DFT results

Cd7S2Se3Te2 in R3m was studied in PET-MAD-S 1.6+D3(BJ) (machine-learned potential), where its E_form equals -0.7 eV per atom.